{"compound": "Mg6ZnGa2", "space_group": "C2/m", "method": "r2SCAN meta-GGA", "resistivity–mean free path product along the worst axis [×10⁻¹⁶ Ω m²]": 12.5}
{"compound": "BaCaGa2Si2", "space_group": "P63/mmc, No. 194", "method": "r2SCAN meta-GGA", "free-carrier plasma energy without interband screening [eV]": 3.32, "smallest principal Drude plasma energy ħω_p [eV]": 2.74, "lowest-energy plasmon [eV]": 12.17, "solar absorptance of an opaque sample [%]": 56, "daylight transmission at 10 nm thickness [%]": 28, "bandwidth of hyperbolic dispersion [eV]": 0.00}